## α-cristobalite SiO2(101) with 4.9 single silanols per nm², reaction Al-O-H* + ZrCl4 → Al-O-ZrCl3* + HCl (next cycle's ligand exchange; following O-H* + AlMe3 → O-AlMe2* + CH4 and then O-AlMe2* + H2O → O-AlMe(OH)* + CH4 and then O-AlMe(OH)* + H2O → O-Al(OH)2* + CH4; the grafted Al is bonded to one O and one OH of the surface), 1.63 nm² cell
RPBE//r2SCAN+rVV10 results
remark: not checked against measurements; the starting surface has a lower form
ΔE$_{ads}$ of the pre-reaction complex (negative when bound): -0.38 eV
final-state energy with the by-product desorbed, referenced to the isolated reactants: 0.21 eV
ΔE$_{rxn}$ (separated reactants → separated products, best site found): 0.16 eV
E(adsorbed products before desorption) − E(separated reactants): 0.28 eV
desorption energy E$_{des}$ of the gaseous product: -0.07 eV

## bare Ge(100), with buckled dimers (p(2×2)), reaction ZnEt2 → ZnEt* + Et* (dissociative adsorption), 1.28 nm² surface cell
r2SCAN+rVV10 results
remark: not checked against measurements
adsorption energy of the reactant before it reacts (negative values mean binding): -0.88 eV
reaction energy relative to the separated reactants: -2.33 eV
reaction energy ΔE, separated reactants → product, at the most favorable site found: -2.41 eV

## otherwise hydrogen-covered silicon (110) surface, reaction Ge2H6(g) → Ge2H5* + H* (dissociative adsorption) at two top atoms that face each other across a trough (bare Si and bare Si), 1.25 nm² surface cell
rev-vdW-DF2//r2SCAN+rVV10 results
remark: not checked against measurements
adsorption energy of the reactant before it reacts (negative values mean binding): -0.49 eV
reaction energy relative to the separated reactants: -2.63 eV